formula, space group, case, method, conduction band minimum below the vacuum level [eV], measured
cubic aluminium nitride, #216, "(110) surface, 9.3 Å thick layer", HSE06@PBE, 2.78, "AlN (phase not stated): electron affinity 1.9 eV (clean surface, approximate)"